scheelite-type barium tungsten oxide (space group I4_1/a, #88), (0 0 1) surface, 9.4 Å film
functional: HSE06@PBE
ionization energy: 8.13 eV

TaO2I (space group Cmcm, #63), ultrathin sheet, 1 layer
functional: r2SCAN+D3(BJ)
computed direct band gap: 1.402 eV

ZrGd2O5 (space group Cmcm, #63), (0 0 1) surface, 16.3 Å film
functional: r²SCAN
remark: doubtful: it includes the strain energy of another functional's geometry
surface energy γ: 1.32 J/m2

PuH3 (space group P-3m1), Hf substituting for Pu, 1 in 12
functional: GGA-PBEsol
density of states within about 0.4 eV of the Fermi energy: 1.045 states/eV per atom
spin polarisation of the electronic states near the Fermi level: 8.14 %
net spin magnetisation per cell: 4.531 μ_B
largest atomic spin magnetic moment: 4.059 μ_B

TiBr2I (space group Ama2)
functional: rVV10
density of states within about 0.4 eV of the Fermi energy: 1.064 states/eV per atom
spin polarisation of the electronic states near the Fermi level: 17.91 %
largest atomic spin magnetic moment: 0.118 μ_B

Mn4CaGe6 (space group I-42m, #121)
functional: HSE
remark: doubtful: it includes the strain energy of another functional's geometry
ΔEf: 0.28 eV atom⁻¹

AgAuPt2Sc4 (space group R-3m, #166)
functional: GGA-PBEsol
density of states within about 0.2 eV of the Fermi energy: 0.725 states/eV per atom
shear modulus (VRH average): 36.80 GPa
VRH Young's modulus: 100.7 GPa
elastic tensor component C11: 184.5 GPa
elastic tensor component C12: 102.8 GPa
elastic tensor component C13: 96.48 GPa

FeTi4 (space group I4/m, #87), (1 0 0) surface, 3.5 Å film
functional: vdW-DF-cx
density of states within about 0.2 eV of the Fermi energy: 1.247 states/eV per atom

SnSi2Ge3 (space group Pm, #6), point defect Ga_Si (site 4 of 4), 25% Ga
functional: HSE
computed HOMO-LUMO gap: 0.000 eV

AlTi8 (space group I4/mmm, #139)
functional: GGA-PBEsol
density of states within about 0.2 eV of the Fermi energy: 1.210 states/eV per atom
shear modulus (VRH average): 49.37 GPa
VRH Young's modulus: 129.8 GPa
elastic tensor component C11: 194.1 GPa
elastic tensor component C12: 63.08 GPa
elastic tensor component C13: 97.49 GPa

Bi3SbS2Te4 (space group Pm, #6), ultrathin sheet, 1 layer
functional: r2SCAN+rVV10
remark: doubtful: it includes the strain energy of another functional's geometry
ΔEf: -0.22 eV atom⁻¹

GaBPSb (space group Cm, #8), point defect Si_Sb (site 3 of 3), 1 in 6
functional: HSE
density of states within about 0.4 eV of the Fermi energy: 0.059 states/eV per atom

LaMgSr4 (space group Amm2, #38)
functional: SevenNet-l3i5 (machine-learned potential)
cell volume per atom: 44.9 Å³/atom

Ba3V2O8 (space group R-3m), Ru substituting for V, 1 in 8
functional: vdW-DF-cx
net spin magnetisation per cell: 1 μ_B
largest atomic spin magnetic moment: 0.558 μ_B

InPdPtZr (space group F-43m, #216), point defect Pt_In[0], 32-atom cell, from the pure elements
functional: MACE-MPA-0 (machine-learned potential)
ΔEf: 0.01 eV

ordered InTe0.5Se0.5, point defect Te_Se[0] in a sheet, 36-atom cell
functional: LDA
remark: doubtful
E_vac − E_CBM: 4.78 eV